Simulation summary

Within MACE-MPA-0 (machine-learned potential), the neutral Au_i defect in AuCu2GaTe4 [I-42m] (32-atom supercell, referenced to the pure elements) is found to have a defect formation energy of 0.26 eV.
Within DFT-r2SCAN, the (001) facet of BaIn [Cmcm] (film 8.2 angstroms in thickness) is found to have a work function of 2.57 eV.
Within PBEsol+D3, Ag2InAsSe4 [Aem2] is found to have a calculated band gap of 1.10 eV.
Within PET-OMat-S (machine-learned potential), LaRuIrB2 [I-4m2] is found to have a volume of 15.9 Å³ per atom.
Within DFT-r2SCAN, the (010) surface of Mg2Nb2O7 [C2/m] (13.1 Å film) is found to have an electron affinity of 3.28 eV.
Within r²SCAN+D3(BJ), an atomically thin sheet of NbSn2S6 [R-3] (1-layer) is found to have an energy of formation of -0.68 eV per atom.
Within r²SCAN+rVV10, CaGa4O7 [C2/c] is found to have a calculated widest gap near the Fermi level of 3.304 eV and a calculated gap between filled and empty levels of 3.304 eV.
Within DFT-PBEsol, Mg substituting for Mn in MnFe2Al [I4/mmm] (1 in 8) is found to have a substitution energy of 1.51 eV.
Within HSE12, Fr2PoCl4Br2 [I4/mmm] is found to have a calculated smallest direct gap of 4.393 eV and a hole mass (harmonic mean over directions) of 1.759 m_e.
Within DD-r²SCANH, the neutral V_O defect (site 1 of 3) in SrCaHf2O6 [Imm2] (cell size N_atoms = 30) is found to have a calculated widest gap near the Fermi level of 3.607 eV and a calculated gap between filled and empty levels of 2.561 eV.
The (11-20) facet of FePtPdNi [R3m] (film 5.3 angstroms in thickness) was studied in DFT-r2SCAN, where its net moment equals 1.20 μB per atom.
Within HSEsol, the (110) surface of Ti4Co5Cu [P4/mmm] (8.4 Å film) is found to have a calculated band gap of 0.00 eV.
Within DFT (LDA), the (001) facet of Ca8Y [I4/mmm] (film 5.4 angstroms in thickness) (remark: doubtful) is found to have a density of states within about 0.2 eV of the Fermi level of 1.544 states/eV per atom.
Within DFT-HSE06, the Ge_Al defect (site 1 of 2) in In2GaAl3Sb6 [Pmm2] (1 in every 6 substituted) (remark: doubtful: it includes the strain energy of another functional's geometry) is found to have a substitution energy of 1.40 eV.
A neutral Rh vacancy in La2RhPtP2 [P3m1] (54-atom cell) was studied in r²SCAN+SOC, where its density of states within about 0.4 eV of the Fermi level equals 0.379 states/eV per atom.
Ba2Cu2Cd2S5 [C2/m] was studied in BEEF-vdW, where its hole mass (harmonic mean over directions) equals 0.663 m_e.